* gaseous In(AsH3), name: (arsine)indium: ωB97M-V//ωB97X-D3(BJ) contribution of indium 5p atomic orbitals to the molecular orbital holding the excess electron in the relaxed anion 88 %, contribution of hydrogen 1s atomic orbitals to the molecular orbital holding the excess electron in the relaxed anion 6 %, root-mean-square orbital radius r_rms of the excess electron (relaxed anion) 2.7 angstrom
* glassy InGaZnO4, In atom (bonded to 5 O; 3.35 Å from the defect) at interstitial H (charge -1; as a hydroxyl; nearest metals Ga at 2.4 Å, Zn at 2.7 Å, In at 2.7 Å, Ga at 2.9 Å and Ga at 3.0 Å): HSE06 on r2SCAN geometries (remark: such values missed their lab check, which had only other elements; a learned potential made the glass; metals trap two of the electrons, and in HSE06 such forms are almost never as stable as charge +1; includes a lasting rearrangement of the glass) ¹¹⁵In C_Q 250 MHz
* pristine m-WO3(001), ordered monolayer of the sulfonic acid C12H26O3S (R-SO3H → RSO3* + H*, R = dodecyl, H* on a surface anion), packing density 1.84 molecules/nm², 1 per supercell: rev-vdW-DF2 (remark: this kind of calculation missed its lab check; such changes were mostly too negative; protons moved, so the layer isn't quite the equation's product) work function shift ΔΦ on coating (vacuum-level step, excluding band bending) -0.61 eV
* Al3Ir in P6_3/mmc, hexagonal, point defect V_Al: RPBE (remark: the same calculation in r2SCAN missed its lab check on diffusion in compounds; the crystal distorts easily, so it may depend on the cell) basal-plane migration energy 0.01 eV, activation energy for migration along [001] 0.58 eV
* the reaction Ir(C2H4)2(Cp)* + H* → Ir(C2H4)2* + CpH* on Si-terminated IrSi(011) (axes b < a < c): optB88-vdW//rev-vdW-DF2 (remark: this method puts whole depositions too far uphill; an adsorbed state has a lower form, perhaps behind a barrier) reaction energy with each species adsorbed separately -2.17 eV
* (CH3)2NNH2(ad) → CH3N(CH2)NH2(ad) + H(ad) on EtCp/Ru(0001) (EtCp precoverage 1.9 × 10¹⁴ cm⁻²), surface cell area 1.59 nm²: harmonic transition-state theory on optB88-vdW//rev-vdW-DF2 (remark: the same calculation in rev-vdW-DF2 missed its lab check on clean surfaces' barriers; any barrier to entering the layer is left out; may be too fast, as any rise to the separated fragments isn't counted) log10 of the unblocked reaction probability per gas-surface encounter at 300 °C (no blocking by the layer) -1.4
* Os(0001) substrate with a pseudomorphic Ag coating, 1 monolayer: r2SCAN+rVV10 Φ 4.83 eV, minimum interatomic distance between the first monolayer and substrate Os 2.91 angstrom, atoms-in-molecules (AIM) charge per atom of the first layer -0.02 e, magnitude of the topmost atomic layer's Hirshfeld magnetic moment per atom (spin only) 0.00 μB, top-layer ε_d relative to E_F -4.51 eV
* alpha-quartz silica in P3_221, trigonal, P_Si-V_O pair, total magnetization (μB): 0 for q = +1, 1 for q = 0, metastable minimum for q = 0: DFT-HSE06 (remark: from an extrapolated curve; such barriers missed their lab check, and real ones can be far lower) classical activation energy for electron capture at charge +1, from the CC diagram 0.00 eV, ΔE_b for e⁻ capture (Marcus), initial charge state +1 0.00 eV, Marcus barrier for hole capture in charge state 0 1.24 eV